Ti3Rh2Sn3 [P-62m] by DFT-r2SCAN (remark: metallic, and in good metals electrons carry most of the heat) -> Pugh's ratio B/G 2.11, longitudinal sound velocity 5.14 km s⁻¹, transverse elastic wave velocity vt 2.77 km s⁻¹, average acoustic velocity 3.09 km s⁻¹, ΘD 352 K, theoretical minimum κL 0.87 W m⁻¹ K⁻¹
LaMnCuGe2 [I-4m2] by DFT-r2SCAN -> ωp 3.62 eV, rms band velocity at the Fermi level 4.94 ×10⁵ m/s, product of electrical resistivity ρ and carrier mean free path λ 20.8 ×10⁻¹⁶ Ω m², lowest plasma frequency ωp 3.56 eV, largest intraband plasma frequency 3.73 eV, product of bulk resistivity and mean free path (ρ0λ) along the optimal axis 17.0 ×10⁻¹⁶ Ω m²
Hf2Cu2Be15 [R-3m] by DFT-r2SCAN -> shortest Be–Be bond length 2.16 Å, dNN(Cu–Be) 2.29 Å, dNN(Hf–Cu) 2.65 Å
Ba2MnSnTe5 [Cmc21] by r²SCAN+rVV10 -> DOS at EF 0.075 per eV per atom
CaFeRuB2 [I-4m2] by DFT-r2SCAN -> log-log slope of magnetic moment versus volume 0.02, bulk modulus under hydrostatic loading 82.0 GPa
Cu5As2 [Ibam] by DFT-r2SCAN -> ωp 4.78 eV, rms band velocity at the Fermi level 6.37 ×10⁵ m/s, product of electrical resistivity ρ and carrier mean free path λ 14.3 ×10⁻¹⁶ Ω m², lowest plasma frequency ωp 4.65 eV, largest intraband plasma frequency 4.87 eV, product of bulk resistivity and mean free path (ρ0λ) along the optimal axis 13.4 ×10⁻¹⁶ Ω m²
Zr11VO24 [Pmm2] by r²SCAN+U -> E above hull 41 meV per atom, ρ 5.92 g/cm^3
Y6BiSb3Te2 [C2/m] by r²SCAN+rVV10 -> real part of the dielectric function at 633 nm 9.1, imaginary dielectric function ε2(633 nm) 6.4
WPd5Cu4 [P4/mmm] by DFT-r2SCAN -> interband part of Im ε(ω) at a photon energy of 0.5 eV 81, interband part of Im ε(ω) at a photon energy of 0.75 eV 65, interband part of Im ε(ω) at a photon energy of 1 eV 45, interband part of Im ε(ω) at a photon energy of 1.25 eV 36, interband part of Im ε(ω) at a photon energy of 1.5 eV 25, interband part of Im ε(ω) at a photon energy of 2 eV 20
Sc3ZrPt12 [P4/mmm] by DFT-r2SCAN -> DOS at EF 0.59 per eV per atom
CrSn(SO4)2 [C2/m] by r²SCAN+U -> elastic constant C44 13.5 GPa, elastic constant C55 18.1 GPa, elastic constant C66 14.5 GPa, elastic constant C15 10.9 GPa, elastic constant C25 6.3 GPa, elastic constant C35 2.7 GPa
YZr3F15 [C2/c] by DFT-HSE06 -> calculated electronic band gap 8.1 eV
Ba4AsH5 [C2/m] by DFT-HSE06 -> calculated Eg^dir 2.18 eV, calculated band gap including spin-orbit coupling 1.82 eV
C18H24N10O12Zn [P-1] by r²SCAN+rVV10 -> E_form -0.5 eV/atom
K3MgIr2O9 [P63/mmc] by DFT-r2SCAN -> main component Vzz of the EFG tensor at Mg 0.59 ×10²¹ V/m², asymmetry parameter of the electric field gradient at Mg 0.26, Mg NQCC (absolute value) 2.83 MHz, maximum magnesium nuclear quadrupole resonance (NQR) frequency 0.837 MHz
Ca3CuAl3Sn2 [P-62m] by DFT-r2SCAN -> real part of the dielectric function at 633 nm -1.9, imaginary dielectric function ε2(633 nm) 24
K2BaPuBr8 [P2/m] by r²SCAN+U -> average atomic basin volume of potassium from Bader analysis 23.0 Å3, average atomic basin volume of barium from Bader analysis 29.8 Å3, average atomic basin volume of plutonium from Bader analysis 19.4 Å3, average atomic basin volume of bromine from Bader analysis 44.0 Å3
K3PaSe4 [Cmmm] by r²SCAN+rVV10 shifted to the HSE06 gap -> refractive index in the long-wavelength limit 2.18, high-frequency dielectric constant ε∞ 4.77, index of refraction at 589 nm 2.35, birefringence Δn at long wavelengths 0.232, birefringence at a wavelength of 589 nm 0.306, photon energy hν at the 1 per micron onset of direct absorption 2.61 eV
delafossite AgCrO2 [R-3m] by r²SCAN+U -> main component Vzz of the EFG tensor at O 3.65 ×10²¹ V/m², asymmetry parameter of the electric field gradient at O 0.00, O NQCC (absolute value) 2.26 MHz, maximum oxygen nuclear quadrupole resonance (NQR) frequency 0.678 MHz
Ba2SmInTe5 [Cmc21] by r²SCAN+rVV10 -> elastic constant C11 69.5 GPa, elastic constant C12 18.5 GPa, elastic constant C13 27.3 GPa, elastic constant C22 45.9 GPa, elastic constant C23 22.2 GPa, elastic constant C33 47.6 GPa
C4H12Cu3N20 [P-1] by r²SCAN+rVV10 -> average atomic basin volume of copper from Bader analysis 9.7 Å3, average atomic basin volume of carbon from Bader analysis 8.4 Å3, average atomic basin volume of nitrogen from Bader analysis 13.0 Å3, average atomic basin volume of hydrogen from Bader analysis 6.0 Å3
MnCo2Ga8 [Cmmm] by DFT-r2SCAN -> magnetic moment per atom 0.0 μB per atom
YSc2SnB [P4/mmm] by DFT-r2SCAN -> dNN(Sc–B) 2.35 Å, dNN(Y–B) 2.48 Å, dNN(Y–Sn) 3.32 Å
BaPb2O2Te [P21/m] by r²SCAN+rVV10 -> elastic constant C44 20.3 GPa, elastic constant C55 8.9 GPa, elastic constant C66 21.3 GPa, elastic constant C15 8.8 GPa, elastic constant C25 -1.5 GPa, elastic constant C35 -3.6 GPa